monoclinic HfO₂(1̄11), OH-terminated with 2.3 terminal and 2.3 bridging groups per nm², where F substitutes for OH at 3.1 per nm², recoil ejection of F from the surface, T = 0 K, cell area A = 1.31 nm², outward recoil ⊥ surface, F bound to 2 substrate Hf atoms, height −1.11 Å relative to the topmost atom | r²SCAN (remark: not checked against measurements) | unrelaxed removal energy of neutral F (all atoms fixed): 7.43 eV